First-principles data

According to HSE06, the (010) facet of In₂AlPSb₂ in Cm (6.6 Å slab) has an E_vac − E_CBM of 4.51 eV.
According to r2SCAN, Zr2Fe in I4/mcm has a length of lattice vector a of 6.224 Å and a cell length c of 5.750 Å. In experiments on it, a = 6.385, c = 5.596 Å (Al2Cu type).
At the PBE+D3(BJ) level, 1T-tantalum diselenide ((0001) biaxial strain, ε_∥ = -3%) shows a length of lattice vector a of 3.337 Å and a cell length c of 6.254 Å. When unstrained TaSe2 (1T, P-3m1) is measured, a = 3.477, c = 6.272 Å.
At the r2SCAN level, a neutral Zr vacancy (site 2 of 3) in Zr10Al6O in P-31m (34-atom cell, from the pure elements) (remark: doubtful: it includes the strain energy of another functional's geometry) shows a defect formation energy of 2.74 eV.
According to rSCAN, GdCo3Ni2 in Cmmm (remark: not the ground state; doubtful: it includes the strain energy of another functional's geometry) has an E_mix (ref. GdNi₅ and GdCo₅, both P6/mmm) of 21.27 meV/atom.
At the PBEsol level, the (11-20) facet of EuGeN₂ in P3m1 (3.5 Å slab) (remark: doubtful) shows a density of states within about 0.2 eV of the Fermi energy of 0.841 states/eV per atom and a spin polarization P close to the Fermi level of 80.45 %.
According to PBEsol, Sr₂CaMgF₈ in I4/mmm has a low-frequency dielectric constant of 13.1.
At the LDA level, the (010) facet of ordered ZnS₀.₅Se₀.₅ in Pmc2₁ (13.7 Å slab) shows an E_vac − E_CBM of 4.10 eV.
At the MACE-MPA-0 (machine-learned potential) level, Sc₂AlIn₃N₆ in P1 shows a Hill-averaged shear modulus G_H of 50.30 GPa, a VRH Young's modulus of 132.8 GPa, an ω_max(Γ) of the simulation cell of 585.0 cm-1, an E_mix (ref. ScIn₂N₃ and ScAl₂N₃, both Cc) of 18.94 meV/atom, a Voigt-Reuss-Hill Poisson ratio ν_VRH of 0.320 and a polycrystalline P-wave velocity of 6.056 km/s.
According to PBE, a Vac(Mg)[0] center in MgNiO₂ in R-3m (simulation box of 28 atoms) has an average outward breathing displacement of the defect's nearest neighbours of 0.186 Å and a max. displacement of host atoms of 0.195 Å.
At the r2SCAN level, ordered Ta₀.₇₅Nb₀.₂₅C in Pm-3m shows an ω_max(Γ) of the simulation cell of 605.2 cm-1 and an E_mix (ref. TaC and NbC, both Fm-3m) of -2.028 meV/atom.
At the PBE+D3(BJ) level, a neutral W vacancy in WSSe in P-3m1 (24-atom cell) (remark: doubtful: the moment doesn't fit the electron count, so bands are partly filled on this k-mesh) shows a theoretical E_LUMO − E_HOMO of 0.000 eV.